DFT results

| Formula | Space group | Theory | Remark | Energy of formation [eV/atom] |
|---|---|---|---|---|
| CoTeBr | P2_1/m | rev-vdW-DF2 | - | -0.40 |
| CsKTeF6 | P312 | DFT (r2SCAN) | - | -2.61 |
| PbMg2Se2Te | Immm | DFT (LDA) | doubtful: it includes the strain energy of another functional's geometry | -0.88 |
| RbKNb2O6 | Amm2 | hybrid DFT (HSE06) | - | -2.61 |
| Ti5Cu4Pt | P4/mmm | PET-OMat-S (machine-learned potential) | - | -0.22 |
| In2Ga2SnO8 | C2/m | DFT-PBEsol | - | -1.71 |
| Cd4Sb2Te | I4/mmm | WC | - | 0.38 |
| HfNi7 | P-6m2 | vdW-DF2 | doubtful: it includes the strain energy of another functional's geometry | -0.12 |